Q: What does r2SCAN+rVV10 give for tetragonal Sc4SbTe4 (I4/m)?
A: The shear modulus is 36 GPa and the Young's modulus is 88 GPa.

Q: What does DFT-r2SCAN give for monoclinic K3NdP2O8 (P2_1/m)?
A: The shear modulus is 27 GPa and the Young's modulus is 69 GPa.

Task: estimate the DFT-r2SCAN result for the (001) surface of Ti3Ag2 (I4/mmm).
Answer: surface energy 0.92 J/m²

Q: What does HSEsol give for monoclinic V2In2O7 (Cm)?
A: The magnetic moment is 0.18 μB per atom.

Q: What does the study of doping limits (r2SCAN+rVV10, against HSE06's band edges) give for orthorhombic PdCuBiS3 (P2_12_12_1)?
A: The n-type doping limit below the conduction-band bottom is -0.20 eV, the p-type doping limit above the valence-band top is -0.28 eV and the higher doping limit is -0.20 eV.

Task: estimate the the study of a defect (r2SCAN, against HSE06's band edges, with one trapped carrier's self-interaction removed) result for Ca incorporated on the In sublattice in cubic GaIn3P4 (P-43m).
Answer: defect's formation energy in mid-gap, under the growth that favours it 1.70 eV

Task: estimate the r2SCAN+rVV10 result for Ba3GeO5 (I4/mcm).
Answer: volume 17.0 Å³ per atom

Q: What does DFT-PBEsol give for the (12-32) rhombohedral MoW7 surface (R-3m)?
A: The work function is 4.35 eV.

Q: What does DFT-HSE06 give for Ti3Sn2O10 (Cmm2)?
A: The computed band gap is 3.42 eV.

Q: What does DFT-r2SCAN give for the (1 0 5) tetragonal Ni2Fe5 surface (I4/mmm)?
A: The surface energy is 2.42 J/m².

Q: What does DFT-r2SCAN give for orthorhombic ZnZr4O2 (Cmcm)?
A: The bulk modulus is 162 GPa.

Task: estimate the DFT-r2SCAN result for Ho2AuZn16 (R3m).
Answer: density 8.87 g/cm³, energy above competing phases -4 meV/atom and states at Fermi level 0.26 per eV per atom

Task: estimate the DFT-r2SCAN result for rhombohedral Co7Mn2Dy3 (R-3m).
Answer: shear modulus 35 GPa and Young's modulus 96 GPa

Task: estimate the r2SCANh result for monoclinic Ga16Mg8Si8As31P (Cm).
Answer: magnetic moment 0.00 μB per atom

Q: What does DFT-r2SCAN give for the (1 0 0) titanium nitride surface?
A: The adsorption energy of H by r2SCAN is 0.255 eV.

Task: estimate the r2SCAN+rVV10 result for the (2 0 1) tetragonal barium tantalum oxynitride surface (P4/mmm) (atoms: as cut).
Answer: semilocal ionisation energy 3.92 eV and semilocal electron affinity 3.22 eV

Task: estimate the DFT-r2SCAN result for C in an interstitial position in tetragonal Ta4N5 (I4/m).
Answer: binding energy of one added C atom -3.14 eV, volume that one added C atom takes up 5.4 Å³ and change of the cell's net moment with one C atom added 0.00 μB

Q: What does r2SCAN+rVV10 give for rhombohedral Pb4SeS3 (R-3m)?
A: The static permittivity that screens a point charge is 205.6.

Task: estimate the DFT-HSE06 result for Sr2AlSbO6 (I4/m).
Answer: computed band gap 4.16 eV

Task: estimate the DFT-r2SCAN result for rhombohedral InZn2SbO6 (R3).
Answer: volume 11.3 Å³ per atom

Q: What does DFT-r2SCAN give for trigonal Re2CrO8 (P-3m1)?
A: The formation energy is -1.81 eV per atom.

Task: estimate the DFT-HSE06 result for monoclinic CaSr3N2I2 (Cm).
Answer: magnetic moment 0.00 μB per atom

Task: estimate the DFT-r2SCAN result for orthorhombic Sc5Ge2Sb2 (Cmce).
Answer: shear modulus 45 GPa and Young's modulus 114 GPa

Task: estimate the r2SCAN+rVV10 result for FeTe (Cmme).
Answer: magnetic moment 0.00 μB per atom